Calculated properties

Compound  Space group  Functional  Remark  Maximum zone-center phonon frequency (no LO-TO splitting) [cm⁻¹]
MnCoGe  P-62m  r2SCAN  doubtful: it relaxed to a cell whose proportions differ from the given one's by over 8%; without LO-TO splitting  297
Al₂GeSe  No. 122  PET-OMAD-S+D3(BJ) (machine-learned potential)  without LO-TO splitting  402
Ta₁₀W  No. 12  PBEsol  without LO-TO splitting  169
Co₂Al  No. 65  PET-OMat-S (machine-learned potential)  without LO-TO splitting  373
Co₅Ni₂  No. 12  PET-OMat-S (machine-learned potential)  without LO-TO splitting  254
CsAgCdTe2  I-4m2  PET-OMAD-S (machine-learned potential)  without LO-TO splitting  142
Fe₅GaAl₄  No. 123  MACE-MPA-0 (machine-learned potential)  without LO-TO splitting  296
Bi₃SbTe₂  No. 15  r2SCAN  doubtful: it relaxed to a cell whose proportions differ from the given one's by over 8%; without LO-TO splitting  118
FePd3  I4/mmm  MEAM (force field)  without LO-TO splitting  195
Mg₆MnGa₂  No. 189  PBEsol  not the ground state; without LO-TO splitting  259
Sc2NS  P63/mmc  PBEsol  without LO-TO splitting  458
TiV2Mo  Fm-3m  PBEsol  without LO-TO splitting  260
MgLa₃Y₂  No. 123  PBEsol  without LO-TO splitting  197
Na₂LiRhH₆  No. 225  MACE-MPA-0 (machine-learned potential)  without LO-TO splitting  1840
Rh₂Pt₇  No. 162  PET-MAD-S 1.6 (machine-learned potential)  without LO-TO splitting  181
Au₅Ag₂Cu  No. 139  PET-OMAD-S (machine-learned potential)  without LO-TO splitting  160
Pd₆CuGa₅  No. 10  PET-MAD-S 1.6 (machine-learned potential)  doubtful: it relaxed to a cell whose proportions differ from the given one's by over 8%; without LO-TO splitting  233
ScZnIn  No. 186  MACE-MPA-0 (machine-learned potential)  without LO-TO splitting  197
SnGeSe₄  No. 112  PBEsol  without LO-TO splitting  301
YTaN₂O  No. 26  PBEsol  without LO-TO splitting  917
HfS2Br2  C2/m  PET-OMat-S+D3(BJ) (machine-learned potential)  without LO-TO splitting  531
SrPdZnGe2  I-4m2  MACE-MPA-0 (machine-learned potential)  without LO-TO splitting  180
Sc₃Zr  No. 123  PBEsol  without LO-TO splitting  189
BaMgAg2In  I-4m2  PBEsol  without LO-TO splitting  192